Simulation summary

fluorinated m-HfO2(-111), F areal density 18.3 × 10¹⁴ cm⁻², reaction Hf* + F* + HI(g) → HfI* + HF(g) at a top Hf atom (originally bonded to already come out onto the surface, 6.3 Å from its site, and has 6 F), in a rebuilt form of the surface, 1.31 nm² cell
functional: ωB97M-V//r2SCAN+rVV10
remark: not checked against measurements; the surface has many rebuilt forms, and lower ones may exist; the surface is metastable, as it has a lower form
reaction energy of the ligand's uptake: 0.36 eV

bare amorphous Al2O3, reaction Al* + Hhfac(g) → Al(hfac)* + H* (on O) at a top Al atom (originally bonded to 3 O), 1.11 nm² cell
functional: HSE06-D3(BJ)//r2SCAN+rVV10
remark: not checked against measurements; one patch of a glass that a learned potential made
reaction energy of the ligand's uptake: -2.91 eV

α-AlF3(01-12) with one added AlF3 unit, reaction Al(NH3)* + NH3(g) → Al(NH3)2* at the added Al atom (originally bonded to 5 F), 1.92 nm² cell
functional: ωB97M-V//r2SCAN+rVV10
remark: not checked against measurements; a state may be metastable
reaction energy of the ligand's uptake: -1.81 eV